When aluminum (100) surface, bare before adsorption, with 3.1 × 10¹⁴ I atoms/cm² adsorbed (1.27 nm² supercell) is calculated with r²SCAN+rVV10 (remark: a rebuilt layer, which a real surface needn't reach; from a provisional projection), the initial-state average ICOHP of the back bonds to Al left unbroken, for surface Al that gains 1 added I neighbours is -2.01 eV and the final-state average ICOHP of the unbroken back bonds to Al of surface Al atoms having 1 added I neighbors is -2.04 eV.